CaSiF6 in R-3
functional: HSE06
theoretical minimum direct band gap: 10.20 eV